Computed values

With PET-OMAD-S (machine-learned potential), we obtain for ordered Al$_{0.625}$In$_{0.375}$P$_{0.375}$As$_{0.25}$Sb$_{0.375}$ in Pm a v$_L$ (polycrystal) of 4.691 km s⁻¹, an isotropic aggregate V$_S$ of 2.532 km s⁻¹ and an elastic Debye temperature θ$_D$ of 284.6 K.
Calculations on the (0001) surface of tin dioxide (SnO$_2$) in P3$_2$21 (slab thickness = 6.3 Å) with DFT (PBEsol) yield a surface energy of 0.85 J/m^2.
With DFT (PBE), we obtain for the hcp nickel (10$\bar{1}$0) surface in P6$_3$/mmc (slab thickness = 8.6 Å) a net magnetization of 0.68 μ_B/atom.
Calculations on the Al$_6$Co (0 1 0) surface in Immm (slab thickness = 9.4 Å) with DFT (PBE) yield a work function Φ of 4.38 eV.
Calculations on the ordered Sn$_{0.5}$Ge$_{0.5}$O$_2$ (1 0 0) surface in P$\bar{4}$2$_1$m (slab thickness = 4.6 Å) with PBE0@PBE yield a VBM depth below vacuum of 10.19 eV.
Calculations on the Ga$_2$InP$_3$ (0 1 0) surface in Imm2 (slab thickness = 17.7 Å) with DFT (r2SCAN) yield a VBM depth below vacuum of 5.53 eV.
With DFT (PBEsol), we obtain for the neutral V$_{\mathrm{Cu}}$ defect in Al$_4$CuIr in I422 (supercell size: 24 atoms) an average displacement of first-nearest-neighbor atoms away from the defect site of -0.037 angstrom and a largest displacement of a host atom of 0.045 angstrom.
With MACE-MPA-0+D3(BJ) (machine-learned potential), we obtain for the neutral Se$_{\mathrm{W}}$ defect in ordered W$_{0.5}$Mo$_{0.5}$Se$_2$ in P$\bar{6}$m2 (24-atom supercell, elemental reference states) a defect formation enthalpy ΔH$_f$ of 3.61 eV.
Calculations on the In$_{\mathrm{Cd}}$ defect (site 1 of 4) in Cd$_6$SSe$_5$ in R3 (substituted fraction x = 1/12) with DFT (PBEsol) (remark: doubtful) yield a calculated largest eigenvalue gap in the neighborhood of the Fermi level of 0.464 eV and a calculated energy separation between the highest filled and lowest empty states of 0.000 eV.
Calculations on WMoTeSe3 in Cm with LAK yield a calculated largest eigenvalue gap in the neighborhood of the Fermi level of 0.963 eV and a calculated energy separation between the highest filled and lowest empty states of 0.963 eV.
With PBE+D3, we obtain for the ordered Ga$_{0.5}$Al$_{0.5}$P (11$\bar{2}$0) surface in R3m (slab thickness = 7.8 Å) a VBM depth below vacuum of 5.59 eV.
Calculations on the AlGa$_2$Sb$_3$ (1 0 0) surface in I$\bar{4}$m2 (slab thickness = 6.6 Å) with DFT (r2SCAN) yield a surface energy of 0.61 J/m^2.
Calculations on CoCuGa3 in P3m1 with SevenNet-0 (machine-learned potential) yield an incompressibility of 110 GPa.
With r2SCAN+rVV10, we obtain for the F$_{\mathrm{O}}$ defect (site 2 of 2) in layered Li$_2$MnO$_3$ (substituted fraction x = 1/18) (remark: doubtful: it includes the strain energy of another functional's geometry) a substitutional energy of -0.63 eV.
Calculations on Ca substituting for Na in Na6S2O8FCl in Fm-3m (1 in 12) with DFT (PBE) (remark: doubtful) yield a calculated largest eigenvalue gap in the neighborhood of the Fermi level of 4.553 eV.
Calculations on the (11-20) surface of NaGeN in P63mc (9.3 Å film) with PBE+D3 yield a calculated energy band gap of 0.98 eV.
Calculations on ordered Sn$_{0.25}$Ge$_{0.75}$Te$_{0.125}$S$_{0.125}$Se$_{0.75}$ in Cm with DFT-LDA yield an orientationally averaged effective hole mass (harmonic average) of 0.294 m_e and an alloy formation enthalpy from the Pm parent compounds SnGe$_3$SSe$_3$ and SnGe$_3$TeSe$_3$ of 7.945 meV atom⁻¹.
Calculations on Bi2SSeTe in R3m with PBE+D3(BJ) yield a G$_{VRH}$ of 24.25 GPa, a Young's modulus (Voigt–Reuss–Hill average) of 60.27 GPa, a C$_{11}$ of 87.43 GPa, a C$_{12}$ of 22.84 GPa and a C$_{13}$ of 25.37 GPa.
With DFT (PBE), we obtain for the ordered Ta$_{0.5}$Nb$_{0.5}$C (11$\bar{2}$0) surface in P$\bar{6}$m2 (slab thickness = 3.7 Å) (remark: doubtful: it includes the strain energy of another functional's geometry) a surface energy of 2.18 J/m^2.
As measured, TaSi2 (P6222) has a work function of 4.71 eV (298 K). Calculations on the (001) surface of TaSi2 in Fddd (10.8 Å film) with DFT (PBEsol) yield a work function Φ of 4.52 eV.
Calculations on the ordered TiGe$_{0.5}$Si$_{1.5}$ (0 0 1) surface in P2/c (slab thickness = 6.4 Å) with DFT (r2SCAN) (remark: doubtful: it includes the strain energy of another functional's geometry) yield a surface energy of 1.88 J/m^2.
Calculations on the CGe$_3$PbSi$_3$ (0 1 0) surface in Cm (slab thickness = 7.7 Å) with MACE-MPA-0 (machine-learned potential) yield a surface energy of 0.64 J/m^2.
With DFT (r2SCAN), we obtain for the ordered In$_{0.2}$Ga$_{0.4}$Al$_{0.4}$As (0 1 0) surface in Cm (slab thickness = 8.2 Å) a calculated energy band gap of 1.45 eV.
With rev-vdW-DF2, we obtain for W3MoSe8 in P-6m2 a calculated largest eigenvalue gap in the neighborhood of the Fermi level of 0.876 eV and a calculated energy separation between the highest filled and lowest empty states of 0.876 eV.
With PBE+D3, we obtain for the neutral V$_{\mathrm{Si}}$ defect (site 2 of 3) in ordered Ge$_{1.5}$Si$_{1.5}$N$_4$ in Pm (supercell size: 42 atoms) (remark: doubtful: the moment doesn't fit the electron count, so bands are partly filled on this k-mesh) a total magnetic moment per cell of 2.825 μB and a maximum atom-resolved spin moment of 0.482 μB.
With DFT (PBEsol), we obtain for ordered Na$_{0.125}$Li$_{0.875}$F in Fm$\bar{3}$m (remark: doubtful) an orientationally averaged effective hole mass (harmonic average) of 2.442 m_e.
With PBE+D3(BJ), we obtain for stannite Cu2ZnGeSe4 in I-42m a calculated energy separation between the highest filled and lowest empty states of 0.000 eV.
Calculations on the neutral V$_{\mathrm{B}}$ defect in BGaS$_2$ in P$\bar{6}$m2 (supercell size: 32 atoms) with DFT-LDA (remark: doubtful: the moment doesn't fit the electron count, so bands are partly filled on this k-mesh) yield a total magnetic moment per cell of 0.749 μB and a maximum atom-resolved spin moment of 0.262 μB.
With HSE06@PBE, we obtain for a sheet of Ge4NF4Cl in Cm (1 layer) a calculated E$_g$ (direct) of 4.367 eV.
Calculations on a neutral Nb vacancy (site 2 of 3) in TaNb3N4 in Cm (24-atom cell) with DFT (r2SCAN) yield an average displacement of first-nearest-neighbor atoms away from the defect site of 0.134 angstrom and a largest displacement of a host atom of 0.157 angstrom.
With DFT-LDA, we obtain for the (11-20) surface of Ni2SbAs in P-6m2 (9.4 Å film) (remark: doubtful: it includes the strain energy of another functional's geometry) a surface energy of 1.23 J/m^2.
With DFT (PBE), we obtain for N substituting for Se in Pb2SSe in Pmmn (1 in 8) a cell parameter a of 4.277 angstrom, a unit-cell parameter b of 6.056 angstrom, a unit cell dimension c of 8.647 angstrom, an average distance from the dopant site to its 6 nearest neighbors of 2.850 angstrom and a volume change per atom of -2.192 %.